Simulation summary

Fe4Pt6CoNi [No. 123] (superlattice with 1/1 periodicity) was studied in v2-sregTM, where its net magnetic moment μ equals 1.40 Bohr magnetons per atom.